First-principles data

K2TaNbO6 in Imm2 | DFT-PBEsol | energy relative to the composition-weighted average of KNbO₃ and KTaO₃ in their Amm2 forms 2.464 meV atom⁻¹